Simulation summary

## NbTaTi₂C₂ (P3m1), neutral missing niobium atom (v_Nb) (site 1 of 2), 48-atom simulation cell
r2SCAN meta-GGA results
mean outward shift of the defect site's first shell of neighbours: 0.071 Å
largest shift of a host atom: 0.106 Å

## MgCN₂(112̄0) surface (R3̄m), d_slab = 4.9 Å
HSE06 hybrid DFT results
electron affinity: 1.62 eV

## Mg2Hf2Zr (I4/mmm), neutral Zr vacancy, 25-atom cell
MS-B86bl results
density of states within about 0.4 eV of the Fermi level: 0.842 states/eV per atom

## L12 Pd₃Fe(311) surface, d_slab = 3.5 Å
HSE06 hybrid DFT results
remark: doubtful: the cells may be in different spin or electronic states, so their differences needn't come from the stated change
work function: 4.30 eV

## ZrHf₂S₄Te₂ (C2/m)
SCAN+rVV10 results
remark: doubtful: the gap is so narrow that the bands may be crossed or inverted
calculated smallest direct gap: 0.380 eV

## Zr₈CN₇ (P4/mmm), neutral missing nitrogen atom (v_N) (site 4 of 4), 32-atom simulation cell
rMS-RPBEl results
density of states within about 0.4 eV of the Fermi level: 0.318 states/eV per atom

## PdNi5Se8 (F-43m)
r2SCAN meta-GGA results
lattice constant a: 10.04 Å
density: 6.769 g/cm³
mean distance to the nearest neighbour: 2.365 Å
mean distance from Se to its 4 nearest neighbours: 2.395 Å

## TiMnO4 (P2/c)
r2SCAN meta-GGA results
remark: not the ground state
electron effective mass: 1.02 m_e

## Mo₄Ti₃HfC₈ (P1̄)
HISS results
density of states within about 0.4 eV of the Fermi level: 0.210 states/eV per atom

## Sn₂PbS₃ (P1̄), neutral missing tin atom (v_Sn) (site 1 of 2), 36-atom supercell, referenced to the pure elements
HSE06 hybrid DFT results
remark: doubtful: it includes the strain energy of another functional's geometry
formation energy: 2.41 eV

## VInMgCl₆ (P312), neutral missing chlorine atom (Va_Cl), 27-atom simulation cell
DFT-LDA results
density of states within about 0.4 eV of the Fermi level: 0.445 states/eV per atom
spin polarisation near the Fermi level: 99.98 %
net spin moment of the cell: 7 μB
largest spin moment on one atom: 2.315 μB

## Mo₃TiSe₃Te₅ (P1), neutral titanium antisite on the molybdenum site (Ti_Mo) (next to 1 Se and 5 Te), 24-atom supercell, referenced to the pure elements
r2SCAN meta-GGA results
remark: doubtful: it includes the strain energy of another functional's geometry
formation energy: -0.54 eV